First-principles data

* Ba2 Cu1 O3 in Immm, N substitutional on O (next to 2 Cu), 16.7% N doping: MS2 near-Fermi-level density of states (DOS, window half-width ≈ 0.4 eV) 0.305 states/eV per atom
* Ca2Ir2O7 in I41/amd, N substituting for O (next to 2 Ir), 1 in 28: HSE12 near-Fermi-level density of states (DOS, window half-width ≈ 0.4 eV) 0.136 states/eV per atom
* O8 Sr2 Ti3 in C2/m, In substitutional on Ti (site 2 of 2), substitution level 1/6: r²SCAN M_tot per cell 1 μ_B, largest local magnetic moment (spin contribution) 0.472 μ_B
* Ag1 Cu1 La1 Zn3 in P-6m2: BEEF-vdW near-Fermi-level density of states (DOS, window half-width ≈ 0.4 eV) 0.503 states/eV per atom
* Al4 As3 Ga2 P3 in Pm, Sn substitutional on As (site 3 of 3), substitution level 1/6: GGA-PBEsol (remark: doubtful: the moment doesn't fit the electron count, so bands are partly filled on this k-mesh) calculated widest band gap in the vicinity of the Fermi level 0.202 eV, calculated energy of the lowest unoccupied state relative to the highest occupied state 0.000 eV
* Si4 Ta1 Zr5 in P4/m, neutral Si vacancy defect, simulation box of 30 atoms: r²SCAN+SOC near-Fermi-level density of states (DOS, window half-width ≈ 0.4 eV) 0.667 states/eV per atom
* MgYIr4 in F-43m, Pt substituting for Ir, 25% Pt: HSE near-Fermi-level density of states (DOS, window half-width ≈ 0.4 eV) 0.568 states/eV per atom
* In1 Si1 Te3, Ga substitutional on Si in a sheet, substitution level 1/6: HSE calculated widest band gap in the vicinity of the Fermi level 1.276 eV, M_tot per cell 1 μ_B, largest local magnetic moment (spin contribution) 0.075 μ_B
* lithium niobite (LiNbO2), Ge substitutional on Li, substitution level 1/8: HSE calculated widest band gap in the vicinity of the Fermi level 2.233 eV, calculated energy of the lowest unoccupied state relative to the highest occupied state 0.000 eV
* ZrTiTe4 in P2/m, Bi substituting for Te (next to 1 Ti and 2 Zr), 1 in 16: optB88-vdW near-Fermi-level density of states (DOS, window half-width ≈ 0.4 eV) 0.486 states/eV per atom
* Ge1 I4 Pb1 in C2/m: BEEF-vdW (remark: doubtful: it includes the strain energy of another functional's geometry) ΔEf -0.7 eV per atom
* Mg2 S4 Se1 Te1 Zn4 in Cm: LDA (remark: doubtful: it includes the strain energy of another functional's geometry) ΔEf -0.9 eV per atom
* Ta2Co2AlSb in I-42d, (110) surface, 8.2 Å film: r²SCAN surface formation energy 2.5 J/m^2
* SrRuO3 in R-3c, neutral O vacancy, 30-atom cell: HSEsol M_tot per cell 12 μ_B, largest local magnetic moment (spin contribution) 1.292 μ_B
* Cd4Hg3Te7 in Cm, As substituting for Te (site 1 of 7), 1 in 21: GGA-PBEsol calculated energy of the lowest unoccupied state relative to the highest occupied state 0.000 eV
* Ca2 Mg1 S2 Te1 in Immm: GGA-PBEsol B0 56 GPa